Calculated properties

HgZn2Te3 in Cc by derived from AMSET without the carriers' screening of phonons (r2SCAN's bands fitted to HSE06's, with spin-orbit coupling), and from the phonons' Boltzmann equation (r2SCAN+rVV10) → peak figure of merit with holes at 300 K for the calculated lattice 0.125
CuBe2GaTe4 in I-4, temperature: 300 by derived from AMSET without the carriers' screening of phonons (r2SCAN's bands fitted to HSE06's, with spin-orbit coupling), and from the phonons' Boltzmann equation (r2SCAN+rVV10) → peak figure of merit with holes at 300 K for the calculated lattice 0.0215
chalcopyrite silver gallium ditelluride by derived from AMSET without the carriers' screening of phonons (r2SCAN's bands fitted to HSE06's, with spin-orbit coupling), and from the phonons' Boltzmann equation (r2SCAN+rVV10) → peak figure of merit with holes at 300 K for the calculated lattice 0.139
LiCuO in I4/mmm by derived from AMSET without the carriers' screening of phonons (r2SCAN's bands fitted to HSE06's, with spin-orbit coupling), and from the phonons' Boltzmann equation (r2SCAN) → peak figure of merit with holes at 300 K for the calculated lattice 0.0133
HgCd$_{2}$S$_{3}$ in Cc by derived from AMSET without the carriers' screening of phonons (r2SCAN's bands fitted to HSE06's, with spin-orbit coupling), and from the phonons' Boltzmann equation (r2SCAN+rVV10) → peak figure of merit with holes at 300 K for the calculated lattice 0.2295
SrSc2S4 in Pnma by derived from AMSET without the carriers' screening of phonons (r2SCAN's bands fitted to HSE06's, with spin-orbit coupling), and from the phonons' Boltzmann equation (r2SCAN+rVV10) → peak figure of merit with holes at 300 K for the calculated lattice 0.0154
AgHg$_{2}$AlTe$_{4}$ in I-42m by derived from AMSET without the carriers' screening of phonons (r2SCAN's bands fitted to HSE06's, with spin-orbit coupling), and from the phonons' Boltzmann equation (r2SCAN+rVV10) → peak figure of merit with holes at 300 K for the calculated lattice 0.296
Cu2CdSiSe3S in Cm by derived from AMSET without the carriers' screening of phonons (r2SCAN's bands fitted to HSE06's, with spin-orbit coupling), and from the phonons' Boltzmann equation (r2SCAN) → peak figure of merit with holes at 300 K for the calculated lattice 0.077
BeCdSn2P4 in I-4 by derived from AMSET without the carriers' screening of phonons (r2SCAN's bands fitted to HSE06's, with spin-orbit coupling), and from the phonons' Boltzmann equation (r2SCAN+rVV10) → peak figure of merit with holes at 300 K for the calculated lattice 0.0266
AgCuCdSiSe$_{4}$ in I-4 by derived from AMSET without the carriers' screening of phonons (r2SCAN's bands fitted to HSE06's, with spin-orbit coupling), and from the phonons' Boltzmann equation (r2SCAN) → peak figure of merit with holes at 300 K for the calculated lattice 0.169
hexagonal gallium monosulfide by derived from AMSET without the carriers' screening of phonons (r2SCAN's bands fitted to HSE06's, with spin-orbit coupling), and from the phonons' Boltzmann equation (r2SCAN+rVV10) → peak figure of merit with holes at 300 K for the calculated lattice 0.0051
Cu$_{2}$BeSiTe$_{4}$ in I-42m by derived from AMSET without the carriers' screening of phonons (r2SCAN's bands fitted to HSE06's, with spin-orbit coupling), and from the phonons' Boltzmann equation (r2SCAN) → peak figure of merit with holes at 300 K for the calculated lattice 0.0333
HfTeSe$_{4}$ in P2/m by derived from AMSET without the carriers' screening of phonons (r2SCAN's bands fitted to HSE06's, with spin-orbit coupling), and from the phonons' Boltzmann equation (r2SCAN+rVV10) → peak figure of merit with holes at 300 K for the calculated lattice 0.0492
MgAl$_{2}$GeN$_{4}$ in Pmn2$_{1}$, temperature: 300, bands: hse06, carriers: holes, doping: 19 by derived from AMSET without the carriers' screening of phonons (r2SCAN's bands fitted to HSE06's, with spin-orbit coupling), and from the phonons' Boltzmann equation (r2SCAN) → peak figure of merit with holes at 300 K for the calculated lattice 0.0019
chalcopyrite cadmium germanium diphosphide in I-42d by derived from AMSET without the carriers' screening of phonons (r2SCAN's bands fitted to HSE06's, with spin-orbit coupling), and from the phonons' Boltzmann equation (r2SCAN) → peak figure of merit with holes at 300 K for the calculated lattice 0.0264
Ta$_{2}$Ni$_{3}$S$_{8}$ in Pbam by derived from AMSET without the carriers' screening of phonons (r2SCAN's bands fitted to HSE06's, with spin-orbit coupling), and from the phonons' Boltzmann equation (r2SCAN) → peak figure of merit with holes at 300 K for the calculated lattice 0.0269
MgGeP2 in I-42d by derived from AMSET without the carriers' screening of phonons (r2SCAN's bands fitted to HSE06's, with spin-orbit coupling), and from the phonons' Boltzmann equation (r2SCAN+rVV10) → peak figure of merit with holes at 300 K for the calculated lattice 0.0123
AgCuCdSiS$_{4}$ in I-4 by derived from AMSET without the carriers' screening of phonons (r2SCAN's bands fitted to HSE06's, with spin-orbit coupling), and from the phonons' Boltzmann equation (r2SCAN) → peak figure of merit with holes at 300 K for the calculated lattice 0.151